Within DFT-HSE06, boron on the nitrogen site neighboring boron on the nitrogen site (BN–BN) in h-BN (at the measured lattice, charge +1, spin 1/2, about Cs symmetry, nucleus: N with 3 B at 1.33 to 1.44 Å, 2.73 Å from the atom with the most spin) is found to have a ¹⁴N principal hyperfine coupling constant (smallest in magnitude) of -1.91 MHz, an intermediate-magnitude principal value of the ¹⁴N hyperfine tensor of -2.26 MHz, an A(¹⁴N) principal value (largest in magnitude) of 13.5 MHz and a core polarisation term of the ¹⁴N isotropic HFCC of -5.13 MHz.
Within DFT-HSE06, W on Al's site in wurtzite AlN [P63mc] (charge +1, spin 1, about C3v symmetry, nucleus: N with 3 Al at 1.91 Å and 1 W at 2.09 Å, 2.09 Å from the atom with the most spin) is found to have a ¹⁴N principal hyperfine coupling constant (smallest in magnitude) of -1.37 MHz, an intermediate-magnitude principal value of the ¹⁴N hyperfine tensor of -1.37 MHz, an A(¹⁴N) principal value (largest in magnitude) of -5.12 MHz and a core polarisation term of the ¹⁴N isotropic HFCC of -1.06 MHz.